First-principles data

Ba5SrTiO8 in Immm / r2SCAN (remark: doubtful: the cell and its end members may not have kept one structure) / ΔH_mix relative to Sr6TiO8 (Fm-3m) and Ba6TiO8 (Fm-3m) 11.59 meV/atom